Calculated properties

| compound | symmetry | case | theory | result |
|---|---|---|---|---|
| F6FeK | R-3 | - | DFT-r2SCAN | absorption edge at α = 10 μm⁻¹ 2.608 eV; reflectivity at 589 nm 15.95 %; refractive index n (λ = 589 nm) 2.329; optical constant k at λ = 589 nm 0.017; refractive index n (λ = 193 nm) 1.904; optical constant k at λ = 193 nm 1.017 |
| Be2Cd5S6Se | R3m | - | DFT-PBEsol | conduction-band effective mass 0.17 m₀ |
| Ba3O8V2 | R-3m | under biaxial strain of -1% in the (0001) plane | DFT-r2SCAN | conduction-band effective mass 2.17 m₀ |
| Ba2NbO6Ta | P4/mmm | - | AM05 | electronic density of states near the Fermi level (within about 0.2 eV) 0.256 states/eV per atom |
| Mn3Hg3S4Te2 | P3m1 | on the lattice of Zn3Hg3S4Te2 | DFT-r2SCAN | mean NN distance 2.510 Å; average Mn-site bond length (4 nearest neighbors) 2.493 Å |
| C6H16O14 | P-1 | external pressure of 0.5 GPa | evGW0@r2SCAN | theoretical VBM–CBM gap 8.2 eV |
| Ni6Ti7 | R-3m | (0001) biaxial strain, ε∥ = +1.5%, ε⊥ = 0 | HISS | theoretical VBM–CBM gap 0.0 eV |
| Y3Pd4As4 | Immm | - | PBEsol+DMFT | largest long-lived d-shell local moment in the paramagnetic state 0.019 μ_B; largest instantaneous d-shell magnetic moment 0.745 μ_B; m*/m_band 1.014 |